crystal	space group	case	functional	result
orthorhombic CuCo6Ti5	No. 71	-	DFT-HSE06	density of states within about 0.4 eV of the Fermi level 0.425 states/eV per atom
tetragonal NiFe2As	No. 139	-	DFT-r2SCAN	density of states within about 0.4 eV of the Fermi level 0.414 states/eV per atom; spin polarisation near the Fermi level -17.16 %; largest spin moment on one atom 2.888 μB
YZr4Ru5	P4/mmm	Hf substituting for Y, 1 in 4	rev-vdW-DF2	density of states within about 0.4 eV of the Fermi level 0.334 states/eV per atom
orthorhombic RhMg2Ca	No. 62	-	HISS	density of states within about 0.4 eV of the Fermi level 0.405 states/eV per atom
trigonal Al6P5Sb	No. 156	zinc-on-aluminum substitution (site 5 of 6), doped with 5.56% zinc	DFT-PBEsol	density of states within about 0.4 eV of the Fermi level 0.116 states/eV per atom
trigonal Hf5S3Se5Te2	No. 156	-	HSE03	density of states within about 0.4 eV of the Fermi level 0.169 states/eV per atom
trigonal RuNb2	No. 164	-	DFT (LDA)	density of states within about 0.4 eV of the Fermi level 0.654 states/eV per atom
beta-SnLi	-	-	optB88-vdW	density of states within about 0.4 eV of the Fermi level 0.302 states/eV per atom
tetragonal Pd3MoHf4	No. 123	neutral antisite hafnium on the molybdenum sublattice, supercell size: 32 atoms	DFT-r2SCAN	density of states within about 0.4 eV of the Fermi level 0.820 states/eV per atom
orthorhombic W3VO8	No. 71	-	r2SCAN-L	density of states within about 0.4 eV of the Fermi level 0.359 states/eV per atom; spin polarisation near the Fermi level -12.09 %; largest spin moment on one atom 1.655 μB
tetragonal Mg5Ca2As3N2	No. 139	silicon-on-arsenic substitution (12-fold site), site fraction 1/12	DFT-r2SCAN	density of states within about 0.4 eV of the Fermi level 0.396 states/eV per atom
orthorhombic NiFeB	No. 62	oxygen-on-boron substitution, site fraction 1/8	r2SCAN+rVV10	density of states within about 0.4 eV of the Fermi level 0.478 states/eV per atom; spin polarisation near the Fermi level -37.62 %; net spin moment of the cell 23.78 μB; largest spin moment on one atom 2.841 μB
Sr4Sb3	I-43d	-	DFT-HSE06	density of states within about 0.4 eV of the Fermi level 0.659 states/eV per atom
orthorhombic TaSc20Ge11	No. 38	-	DFT-HSE06	density of states within about 0.4 eV of the Fermi level 0.468 states/eV per atom
monoclinic Zr2Y3CaN6	No. 12	-	DFT-HSE06	density of states within about 0.4 eV of the Fermi level 0.126 states/eV per atom
orthorhombic tin monosulfide	No. 38	chlorine-on-sulfur substitution (4-fold site), site fraction 1/12	DFT-HSE06	density of states within about 0.4 eV of the Fermi level 0.134 states/eV per atom
tetragonal ZnPt5	No. 123	palladium-on-platinum substitution (site 2 of 3), site fraction 1/20	DFT-HSE06	density of states within about 0.4 eV of the Fermi level 0.763 states/eV per atom
rhombohedral Cu2NiCo4	No. 160	iridium-on-cobalt substitution (next to 6 Co, 3 Cu and 3 Ni), doped with 25% iridium	EV93	density of states within about 0.4 eV of the Fermi level 0.988 states/eV per atom; spin polarisation near the Fermi level -52.43 %; net spin moment of the cell 6.176 μB; largest spin moment on one atom 1.782 μB
monoclinic Sc5S7	No. 12	-	DFT-HSE06	density of states within about 0.4 eV of the Fermi level 0.153 states/eV per atom
Au8Sn	I4/mmm	-	vdW-DF2	density of states within about 0.4 eV of the Fermi level 0.348 states/eV per atom
orthorhombic CuSrO2	No. 63	yttrium-on-strontium substitution, site fraction 1/8	DFT-HSE06	density of states within about 0.4 eV of the Fermi level 0.161 states/eV per atom
trigonal Ni6ScSi6	No. 162	copper-on-nickel substitution, site fraction 1/18	DFT (LDA)	density of states within about 0.4 eV of the Fermi level 0.497 states/eV per atom
Fe7Ni	I4/mmm	neutral Ni vacancy, 32-atom cell	OFR2	density of states within about 0.4 eV of the Fermi level 0.830 states/eV per atom; spin polarisation near the Fermi level -29.52 %; net spin moment of the cell 74.95 μB; largest spin moment on one atom 2.712 μB
hexagonal Co6BSi2	No. 189	neutral silicon vacancy, supercell size: 27 atoms	DFT-r2SCAN	density of states within about 0.4 eV of the Fermi level 0.748 states/eV per atom; spin polarisation near the Fermi level -59.83 %; net spin moment of the cell 23.56 μB; largest spin moment on one atom 1.589 μB
monoclinic MoTiGe4	No. 12	vanadium-on-titanium substitution, site fraction 1/6	DFT-r2SCAN	density of states within about 0.4 eV of the Fermi level 0.350 states/eV per atom
Zr5TiN6	P-3m1	-	DFT-r2SCAN	density of states within about 0.4 eV of the Fermi level 0.340 states/eV per atom
tetragonal Cr2V3	No. 139	tungsten-on-chromium substitution, site fraction 1/10	r2SCAN+rVV10	density of states within about 0.4 eV of the Fermi level 1.150 states/eV per atom
monoclinic Ni2LaGeN	No. 15	neutral nitrogen vacancy, supercell size: 30 atoms	r2SCAN+rVV10	density of states within about 0.4 eV of the Fermi level 0.577 states/eV per atom
Sc3Co2In4	P-6	Mn substituting for Co (6-fold site), 1 in 6	DFT-HSE06	density of states within about 0.4 eV of the Fermi level 0.287 states/eV per atom; spin polarisation near the Fermi level -6.02 %; net spin moment of the cell 6.937 μB; largest spin moment on one atom 4.320 μB
monoclinic Pt5Rh7	No. 12	-	DFT (LDA)	density of states within about 0.4 eV of the Fermi level 1.538 states/eV per atom
trigonal AuPt2Te3	No. 164	-	DFT-PBEsol	density of states within about 0.4 eV of the Fermi level 0.396 states/eV per atom
tetragonal BiZnPd6	No. 123	neutral bismuth vacancy, supercell size: 32 atoms	vdW-DF3-opt2	density of states within about 0.4 eV of the Fermi level 0.827 states/eV per atom